When zinc cluster containing 2 atoms, supported on iridium(111) (prior to any reaction with the substrate) is calculated with r²SCAN+rVV10 (remark: this method missed its lab check), the energy of the heaped or upright form relative to the flat-lying form is 1.33 eV.
When Ag_3/β-Si₃N₄(10-10), NH₂ density 4.5 nm⁻², NH density 4.5 nm⁻² (prior to any reaction with the substrate) is calculated with r²SCAN+rVV10 (remark: this method missed its lab check; may include a change of the surface itself), the energy of the heaped or upright form relative to the flat-lying form is 0.61 eV.
We ran rev-vdW-DF2 on a 6-atom Sn cluster on a single sheet of h-BN (prior to any reaction with the substrate) (remark: the same calculation in r2SCAN+rVV10 missed its lab check) and found that its energy of the heaped or upright form relative to the flat-lying form is -1.28 eV.
We ran GGA-PBEsol on Nb_5/1T-HfS₂ (monolayer) (prior to any reaction with the substrate) (remark: the same calculation in r2SCAN+rVV10 missed its lab check) and found that its energy of the heaped or upright form relative to the flat-lying form is -0.49 eV.
When platinum cluster (n = 3) on a monolayer MoSe₂ support (prior to any reaction with the substrate) is calculated with rev-vdW-DF2 (remark: the same calculation in r2SCAN+rVV10 missed its lab check), the energy of the heaped or upright form relative to the flat-lying form is -0.71 eV.
When a 4-atom Zn cluster on TiN(111) capped by 1 ML F occupying the N sites of the following layer (prior to any reaction with the substrate) is calculated with r²SCAN+rVV10 (remark: this method missed its lab check; an idealized termination), the energy of the heaped or upright form relative to the flat-lying form is -0.60 eV.
When a cluster of 6 Zn atoms on the clean rutile TiO₂(110) surface (prior to any reaction with the substrate) is calculated with GGA-PBEsol (remark: the same calculation in r2SCAN+rVV10 missed its lab check; depends on the slab's thickness; the flat form isn't level), the energy of the heaped or upright form relative to the flat-lying form is -0.01 eV.
We ran rev-vdW-DF2 on Fe_3 cluster on the clean AlN(10-10) surface (prior to any reaction with the substrate) (remark: the same calculation in r2SCAN+rVV10 missed its lab check; the heaped form may be barely stable, or a saddle) and found that its energy of the heaped or upright form relative to the flat-lying form is 1.05 eV.
When Bi_2 cluster on the clean GaN(10-10) surface (prior to any reaction with the substrate) is calculated with r²SCAN+rVV10 (remark: this method missed its lab check), the energy of the heaped or upright form relative to the flat-lying form is 2.65 eV.
We ran r²SCAN+rVV10 on a 3-atom In cluster on α-cristobalite SiO2(101) with 2.4 OSiMe3 and 2.4 OH per nm² (unreacted with the surface) (remark: this method missed its lab check; may include a change of the surface itself; an atom lies within the surface; the flat form isn't level) and found that its energy of the heaped or upright form relative to the flat-lying form is -0.33 eV.
When a cluster of 6 Sn atoms on bare CoSi₂(111) ending in Si-Co-Si (prior to any reaction with the substrate) is calculated with RPBE (remark: the same calculation in r2SCAN+rVV10 missed its lab check; a larger cell may hold a lower, longer shape), the energy of the heaped or upright form relative to the flat-lying form is 0.93 eV.
We ran rev-vdW-DF2 on a 4-atom Ir cluster on bare monoclinic WO3(001) (unreacted with the surface) (remark: the same calculation in r2SCAN+rVV10 missed its lab check) and found that its energy of the heaped or upright form relative to the flat-lying form is 0.99 eV.
When niobium cluster containing 6 atoms, supported on aluminum(111) (prior to any reaction with the substrate) is calculated with RPBE (remark: the same calculation in r2SCAN+rVV10 missed its lab check; a larger cell may hold a lower, longer shape; rests on an intact structure that is metastable against reacting with the surface), the energy of the heaped or upright form relative to the flat-lying form is 0.11 eV.
We ran r²SCAN+rVV10 on manganese cluster containing 5 atoms, supported on rhodium(111) (prior to any reaction with the substrate) (remark: this method missed its lab check; the program warned about an electronic state; the slab's magnetism may be an artefact) and found that its energy of the heaped or upright form relative to the flat-lying form is 1.71 eV.
We ran rev-vdW-DF2 on Al_4/1T-SnS₂ (monolayer) (prior to any reaction with the substrate) (remark: the same calculation in r2SCAN+rVV10 missed its lab check; rests on an intact structure that is metastable against reacting with the surface; the flat form isn't level) and found that its energy of the heaped or upright form relative to the flat-lying form is 0.67 eV.
When rhenium cluster containing 4 atoms, supported on titanium(0001) (prior to any reaction with the substrate) is calculated with GGA-PBEsol (remark: the same calculation in r2SCAN+rVV10 missed its lab check; the program warned about an electronic state; the slab's magnetism may be an artefact), the energy of the heaped or upright form relative to the flat-lying form is 2.11 eV.